First-principles data

With r2SCAN+rVV10, we obtain for the tetragonal MoO2 (101)/Pb2O3 (10-2) interface (remark: this method failed a lab check: work of separation) an interfacial work of separation of 2.29 J/m^2.

With r2SCAN+rVV10, we obtain for a film of Bi (0001) on baddeleyite-structured ZrO2 (−111) (remark: this method failed a lab check: a work of adhesion's change between two substrates) an interfacial work of separation of 0.370 J/m^2, a work of adhesion (limited to the metal's work of cohesion) of 0.368 J/m^2 and a contact angle of 79.5 °.